Calculated properties

transition-state theory on r²SCAN+rVV10 predicts that the reaction Ru(tmm)(CO)3 → C7H5O3Ru* + H* (by C-H scission; Ru(tmm)(CO)3 = tricarbonyl(trimethylenemethane)ruthenium) at a full inhibitor layer of butanal (bound by butanal → C4H7O* + ½ H2; 3.8 per nm²), less one molecule per cell, on bare Ru(0001) (1.57 nm² cell, gas at 10 Pa) (remark: not checked against measurements; an unconfirmed saddle; assumes that the H is carried off; the inhibitors move aside, over an unknown barrier; with estimated vibrations) has a base-10 logarithm of the per-site net rate in s⁻¹ at 150 °C, assuming no competing reactions of 2.6, a base-10 logarithm of the per-site net rate in s⁻¹ at 250 °C, assuming no competing reactions of 1.9 and a base-10 logarithm of the per-site net rate in s⁻¹ at 350 °C, assuming no competing reactions of 1.4.

transition-state theory on r²SCAN+rVV10 predicts that the reaction O-H* + SiMe3(OMe) → O-SiMe3* + MeOH (SiMe3(OMe) = methoxytrimethylsilane) on a-SiO2 with a surface OH coverage of 4.1 per nm² (in-plane cell area 1.45 nm², pressure of the gas 10 Pa) (remark: this method missed its lab check on sticking probabilities; one patch of a glass that a learned potential made; the slab has a lower form) has a base-10 logarithm of the per-site net rate in s⁻¹ at 150 °C, assuming no competing reactions of -8.7, a base-10 logarithm of the per-site net rate in s⁻¹ at 250 °C, assuming no competing reactions of -7.6, a base-10 logarithm of the per-site net rate in s⁻¹ at 350 °C, assuming no competing reactions of -6.7 and a base-10 logarithm of the per-site net rate in s⁻¹ at 450 °C, assuming no competing reactions of -6.1.

transition-state theory on r²SCAN+rVV10 predicts that the reaction [C5H7O2]* + Ru(tmm)(CO)3 → [C5H7O2]Ru(tmm)(CO)2* + CO (Ru(tmm)(CO)3 = tricarbonyl(trimethylenemethane)ruthenium) at a full inhibitor layer of acetylacetone (enol) (bound by Hacac + OH* → C5H7O2* + H2O; 3.6 per nm²), less one molecule per cell, on a-Al2O3 with a surface OH coverage of 7.2 per nm² (in-plane cell area 1.11 nm², pressure of the gas 10 Pa) (remark: not checked against measurements; an unconfirmed saddle; one patch of a glass that a learned potential made; the slab has a lower form; with estimated vibrations) has a base-10 logarithm of the per-site net rate in s⁻¹ at 150 °C, assuming no competing reactions of -19.4, a base-10 logarithm of the per-site net rate in s⁻¹ at 250 °C, assuming no competing reactions of -16.0 and a base-10 logarithm of the per-site net rate in s⁻¹ at 350 °C, assuming no competing reactions of -13.7.

transition-state theory on optB88-vdW//r²SCAN+rVV10 predicts that the reaction [C2H3O2]H* + Ru(EtCp)2 → [C2H3O2]Ru(EtCp)* + EtCpH (Ru(EtCp)2 = bis(ethylcyclopentadienyl)ruthenium) at a full inhibitor layer of acetic acid (bound by AcOH + OH* → C2H3O2* + H2O; 3.9 per nm²) on amorphous Ta2O5 with 4.7 OH per nm² (1.27 nm² cell, gas at 10 Pa) (remark: not checked against measurements; one patch of a glass that a learned potential made; the reference layer relaxed to a lower form; the slab has a lower form; with estimated vibrations) has a base-10 logarithm of the per-site net rate in s⁻¹ at 150 °C, assuming no competing reactions of -8.5, a base-10 logarithm of the per-site net rate in s⁻¹ at 250 °C, assuming no competing reactions of -6.6 and a base-10 logarithm of the per-site net rate in s⁻¹ at 350 °C, assuming no competing reactions of -5.4.

transition-state theory on r²SCAN+rVV10 predicts that the reaction [C4H9O3P]H* + Hf(NMe2)4 → [C4H9O3P]Hf(NMe2)3* + HNMe2 (Hf(NMe2)4 = tetrakis(dimethylamido)hafnium) at a full inhibitor layer of butylphosphonic acid (bound by BuPO3H2 → PC4H10O3* + H*; 3.8 per nm²), less one molecule per cell, on clean C54-TiSi2(001) (in-plane cell area 1.57 nm², pressure of the gas 10 Pa) (remark: not checked against measurements; a chelated product may be lower; from a constrained structure, not a true saddle; the slab has a lower form; the true top may be higher; with estimated vibrations) has a base-10 logarithm of the per-site net rate in s⁻¹ at 150 °C, assuming no competing reactions of -1.0, a base-10 logarithm of the per-site net rate in s⁻¹ at 250 °C, assuming no competing reactions of -2.2 and a base-10 logarithm of the per-site net rate in s⁻¹ at 350 °C, assuming no competing reactions of -3.0.

transition-state theory on rev-vdW-DF2//r²SCAN+rVV10 predicts that the reaction O-[C3H7Cl2Si]* + HfCp(NMe2)3 → O-Hf(C5H5)(NMe2)2* + [C3H7Cl2Si]NMe2 (HfCp(NMe2)3 = (cyclopentadienyl)tris(dimethylamido)hafnium) at a full inhibitor layer of trichloro(propyl)silane (bound by Si(nPr)Cl3 + H* → SiC3H7Cl2* + HCl; 2.5 per nm²) on a-HfO2 with a surface OH coverage of 6.7 per nm² (in-plane cell area 1.19 nm², pressure of the gas 10 Pa) (remark: not checked against measurements; from a constrained structure, not a true saddle; one patch of a glass that a learned potential made; the final products' energy is unknown; with estimated vibrations) has a base-10 logarithm of the per-site net rate in s⁻¹ at 150 °C, assuming no competing reactions of -43.1, a base-10 logarithm of the per-site net rate in s⁻¹ at 250 °C, assuming no competing reactions of -36.3 and a base-10 logarithm of the per-site net rate in s⁻¹ at 350 °C, assuming no competing reactions of -31.6.

transition-state theory on optB88-vdW//r²SCAN+rVV10 predicts that the reaction Mo(MeCp)(CO)2(NO) → Mo(MeCp)(CO)(NO)* + CO* (Mo(MeCp)(CO)2(NO) = dicarbonyl(methylcyclopentadienyl)(nitrosyl)molybdenum) at a full inhibitor layer of acetic acid (bound by AcOH → C2H3O2* + ½ H2; 7.4 per nm²), less one molecule per cell, on W(110) (clean surface) (in-plane cell area 1.48 nm², pressure of the gas 10 Pa) (remark: not checked against measurements; from a constrained structure, not a true saddle; other bonds change too; the inhibitors move aside, over an unknown barrier; the top may be a constrained point on the way into the layer; with estimated vibrations) has a base-10 logarithm of the per-site net rate in s⁻¹ at 150 °C, assuming no competing reactions of -31.4, a base-10 logarithm of the per-site net rate in s⁻¹ at 250 °C, assuming no competing reactions of -26.4 and a base-10 logarithm of the per-site net rate in s⁻¹ at 350 °C, assuming no competing reactions of -22.9.

transition-state theory on rev-vdW-DF2//r²SCAN+rVV10 predicts that the reaction Mo(NtBu)2(NMe2)2 → Mo(NtBu)2(NMe2)* + NMe2* (Mo(NtBu)2(NMe2)2 = bis(tert-butylimido)bis(dimethylamido)molybdenum) on bare Mo(110) (1.54 nm² cell, gas at 10 Pa) (remark: this method missed its lab check on sticking probabilities; with estimated vibrations) has a base-10 logarithm of the per-site net rate in s⁻¹ at 150 °C, assuming no competing reactions of 4.1, a base-10 logarithm of the per-site net rate in s⁻¹ at 250 °C, assuming no competing reactions of 4.1, a base-10 logarithm of the per-site net rate in s⁻¹ at 350 °C, assuming no competing reactions of 3.9 and a base-10 logarithm of the per-site net rate in s⁻¹ at 450 °C, assuming no competing reactions of 3.7.